First-principles data

With r²SCAN+rVV10, we obtain for a film of Ta(110) [Im-3m] on Al4C3(0001) [R-3m] a shortest interatomic distance across the interface of 2.37 Å and an interfacial dipole energy of 1.57 eV.
Calculations on a film of Mo2B(001) [I4/mcm] on InGa3N4(010) [Cm] [wurtzite (11-20)] with r²SCAN+rVV10 yield a shortest interatomic distance across the interface of 2.03 Å and an interfacial dipole energy of 1.08 eV.
Calculations on a film of Ga4GeO8(20-1) [C2/m] on 6H SiC(10-10) with r²SCAN+rVV10 yield a shortest interatomic distance across the interface of 1.67 Å and an interfacial dipole energy of 0.40 eV.
With r²SCAN+rVV10, we obtain for a film of TaRu(101) [P4/mmm] on GeSb2Te4(0001) [R-3m] a shortest interatomic distance across the interface of 2.63 Å and an interfacial dipole energy of 0.21 eV.
With r²SCAN+rVV10, we obtain for a film of YH2(111) [Fm-3m] on Ba3P14(10-1) [P21/c] a shortest interatomic distance across the interface of 2.64 Å and an interfacial dipole energy of -0.36 eV.
With r²SCAN+rVV10, we obtain for a film of NiGe(101) [Pnma] on Bi2Sn2O7(110) [Fd-3m] a shortest interatomic distance across the interface of 1.80 Å and an interfacial dipole energy of 0.01 eV.
Calculations on a film of Sr3SnO(111) [Pm-3m] on MoTe2(0001) [P63/mmc] with r²SCAN+rVV10 yield a shortest interatomic distance across the interface of 3.44 Å and an interfacial dipole energy of -1.20 eV.
Calculations on a film of HfO2(001) [Pbca] on SiO2(001) [P41212] with r²SCAN+rVV10 yield a shortest interatomic distance across the interface of 1.68 Å and an interfacial dipole energy of -2.55 eV.
With r²SCAN+rVV10, we obtain for I41md TaAs(103) on F-43m AlAs(110) a shortest interatomic distance across the interface of 2.42 Å and an interfacial dipole energy of 0.26 eV.
With r²SCAN+rVV10, we obtain for a film of FePd(101) [P4/mmm] on Ta2O5(100) [C2/c] a shortest interatomic distance across the interface of 1.94 Å and an interfacial dipole energy of -0.33 eV.
With r²SCAN+rVV10, we obtain for a film of ThNi2(10-10) [P6/mmm] on Cu2CdSnTe4(001) [I-42m] a shortest interatomic distance across the interface of 2.42 Å and an interfacial dipole energy of -0.01 eV.
With r²SCAN+rVV10, we obtain for a film of Zr3Te(110) [I-4] on SrTiO3(100) [Pm-3m] a shortest interatomic distance across the interface of 2.06 Å and an interfacial dipole energy of -0.32 eV.